According to r2SCAN, La2SnSi [Amm2] has a Sn 5p orbital occupancy per atom of 2.7, an occupied Sn 5p band center relative to the Fermi level of -2.19 eV, a Si 3p orbital occupancy per atom of 2.8 and an occupied Si 3p band center relative to the Fermi level of -2.32 eV.